DFT results

Within r2SCAN meta-GGA, MnFeSe2 in P-4m2, #115 is found to have a formation energy from the elements of -0.42 eV per atom.

Within r2SCAN meta-GGA, LaCoAl3 in I4mm, #107 (spin polarization neglected) is found to have a formation energy from the elements of -0.37 eV per atom.